According to OFR2, ordered Hg0.75Zn0.25S0.5Te0.5 (space group Amm2) has a computed band gap of 0.0 eV. According to GGA-PBEsol, Rb2PdH2 (space group I4/mmm) has an elastic stiffness coefficient c13 of 6.96 GPa, an elastic stiffness coefficient c33 of 33.80 GPa, an elastic stiffness coefficient c44 of 4.85 GPa, a νH of 0.283, an isotropic aggregate VP of 2.608 km/s and an aggregate shear-wave velocity VS of 1.435 km/s. According to B3PW91, HgCu2SiS2Se2 (space group Fmm2) has a computed band gap of 1.6 eV. According to r²SCAN, yttrium indium oxide (space group Cm) has an average high-frequency dielectric constant of 4.321 and a long-wavelength index of refraction (isotropic average) of 2.079. According to HSE06+D3(BJ), Hf2TiS2Se4 (space group P3m1) (-4.5% (0001) biaxial strain) has a computed band gap of 0.0 eV. According to PET-OMAD-S (machine-learned potential), La2PtGa3 (space group Imm2) has a cell volume per atom of 23 Å^3/atom. At the optB86b-vdW+SOC level, NiPd2O4 (space group Cmmm) shows a near-Fermi-level density of states (DOS, window half-width ≈ 0.4 eV) of 0.629 states/eV per atom. According to r²SCAN, NaLiH4O2BrI (space group Pm) has a shortest bond length from Li to its first coordination sphere of 1.980 Å and a longest Li bond length in the first coordination shell of 2.008 Å.